Computed values

PbZrO3(100) [Pbam]/CuGaTe2(110) [I-42d] junction | r2SCAN+rVV10 | work of separation 0.63 J/m² | shortest distance across 1.88 Å | interface dipole -0.80 eV